{"compound": "gas-phase reaction GeCl3(OAc) → GeCl3 + OAc", "method": "PBE0-D3(BJ)", "remark": "not checked against measurements", "enthalpy of bond dissociation at 298 K [kJ mol⁻¹]": 341.6, "molar reaction entropy Δ_rS_m at 298 K and 1 bar [J/(mol K)]": 192}
{"compound": "gas-phase reaction FeCpMe(CO)2 → FeCp(CO)2 + Me", "method": "PBE0-D3(BJ)", "enthalpy of bond dissociation at 298 K [kJ mol⁻¹]": 169.4, "molar reaction entropy Δ_rS_m at 298 K and 1 bar [J/(mol K)]": 174}
{"compound": "gas-phase reaction MoF5(NHtBu) → MoF5 + NHtBu", "method": "r2SCAN-D4//PBE0-D3(BJ)", "remark": "not checked against measurements", "enthalpy of bond dissociation at 298 K [kJ mol⁻¹]": 232.5}
{"compound": "gas-phase reaction WCl(OH)5 → WCl(OH)4 + OH", "method": "ωB97M-V//PBE0-D3(BJ)", "remark": "not checked against measurements", "enthalpy of bond dissociation at 298 K [kJ mol⁻¹]": 295.9, "free energy change ΔG for the reaction at 298 K, 1 bar [kJ mol⁻¹]": 249, "free energy change ΔG for the reaction at 500 K, 1 bar [kJ mol⁻¹]": 216, "free energy change ΔG for the reaction at 700 K, 1 bar [kJ mol⁻¹]": 184}